DFT results

1. 8-formula-unit SrHfO3 perovskite supercell with 1 Mg substituted for Sr, stress-free, space group Pm, pseudocubic axes a ≤ b ≤ c: DFT-LDA (remark: not checked against measurements) lattice parameter a 4.022 angstrom, b-axis length 4.025 angstrom, lattice constant c 4.026 angstrom, volume per formula unit 65.15 Å^3, mean octahedron–anion–octahedron bond angle 153.5 °, maximum absolute deviation of the lattice angles α, β, γ from 90° 0.9 °
2. wz-Al0.75Sc0.25N with Hf and compensating vacancies on 6.25% and 2.08% of the cation lattice sites, respectively, (0001) film, biaxial strain ε = -3%, one quasi-random cation arrangement in an Al32Sc12Hf3N48 cell: r2SCAN+rVV10 (remark: not checked against measurements) lattice parameter a 3.175 angstrom, c 5.091 angstrom
3. polar Pca2₁ HfO2 containing La on 12.5% of cation sites together with compensating O-site vacancies on 3.12% of O sites, (001) film, biaxial strain ε = -2%, one quasi-random cation arrangement in a Hf28La4O62 cell: DFT (PBEsol) (remark: not checked against measurements; the polar phase is strongly distorted) lattice parameter a 5.156 angstrom, b-axis lattice constant 4.989 angstrom, c 5.217 angstrom
4. cation–anion codoped Pca2₁ HfO2 (Gd on 3.12% of cation sites, F on 1.56% of anion sites), fully relaxed Hf31GdO63F supercell, one special quasi-random structure: DFT (PBEsol) (remark: not checked against measurements) lattice parameter a 5.239 angstrom, b-axis lattice constant 5.031 angstrom, c 5.057 angstrom
5. polar Pca2₁ Hf0.5Zr0.5O2 containing La on 12.5% of cation sites together with compensating O-site vacancies on 3.12% of O sites, fully relaxed Hf14Zr14La4O62 supercell, one special quasi-random structure: r2SCAN+rVV10 (remark: not checked against measurements) lattice parameter a 5.287 angstrom, b-axis lattice constant 5.112 angstrom, c 5.160 angstrom
6. In4 Ni1 Sr1 (Cmcm, no. 63), axes a < c < b: r2SCAN meta-GGA lattice parameter a 4.486 angstrom, cell length b 17.152 angstrom, lattice constant c 7.331 angstrom
7. covellite CuS (P63/mmc): r2SCAN meta-GGA lattice parameter a 3.770 angstrom, lattice constant c 16.345 angstrom; vs experiment: a = 3.794, c = 16.332 Å (hP12)
8. w-AlN with 4.17% of the anion sites occupied by C and 4.17% by O, no external stress, supercell composition Al48C2N44O2: r2SCAN meta-GGA (remark: not checked against measurements) lattice parameter a 3.114 angstrom, c 4.985 angstrom
9. CoPdO2 delafossite: r2SCAN meta-GGA unit-cell parameter a referred to hexagonal axes 2.825 angstrom, c-axis length of the hexagonal unit cell 17.744 angstrom
10. rs-AlN with 12.5 cation% Zn and 12.5 cation% Si, fully relaxed Al36Zn6Si6N48 supercell, one special quasi-random structure: DFT (PBEsol) (remark: not checked against measurements) lattice parameter a 4.061 angstrom
11. superlattice of alternating rutile TiO2 and ZrO2 layers in the (100) orientation, stress-free P2 phase, 3/1 cation-plane repeat, a, b, c directions of ideal rutile: DFT (PBEsol) (remark: not checked against measurements) lattice parameter a 4.658 angstrom, b-axis length 4.650 angstrom, lattice constant c 3.048 angstrom, volume per formula unit 33.01 Å^3, maximum absolute deviation of the lattice angles α, β, γ from 90° 0.4 °
12. wz-Zn0.67Mg0.33O with La and compensating vacancies on 8.33% and 4.17% of the cation lattice sites, respectively, fully relaxed Zn26Mg16La4O48 supercell, one special quasi-random structure: r2SCAN+rVV10 (remark: not checked against measurements) lattice parameter a 3.274 angstrom, c 5.216 angstrom
13. wurtzite Al0.67Sc0.33N with La on 16.7% of the cation sites, (0001) film at -2% biaxial strain, one quasi-random Al24Sc16La8N48 cell: r2SCAN+rVV10 (remark: not checked against measurements) lattice parameter a 3.348 angstrom, c 5.276 angstrom
14. layered hexagonal phase of AlN with an indium cation fraction of 33.3%, constrained to stay flat, wz (0001) in-plane lattice, ε_∥ = -1%, 1 SQS, Al32In16N48: DFT (PBEsol) (remark: not checked against measurements) lattice parameter a 3.214 angstrom, c 5.057 angstrom
15. Al1 N1 (P6_3mc, no. 186), wurtzite phase, at a fixed hydrostatic pressure of −2 GPa: DFT (PBEsol) lattice parameter a 3.124 angstrom, lattice constant c 5.004 angstrom
16. wurtzite GaN doped with 8.33% Gd on the cation sites, (0001) film, biaxial strain ε = -1%, one quasi-random cation arrangement in a Ga44Gd4N48 cell: DFT-LDA (remark: not checked against measurements) lattice parameter a 3.177 angstrom, c 5.216 angstrom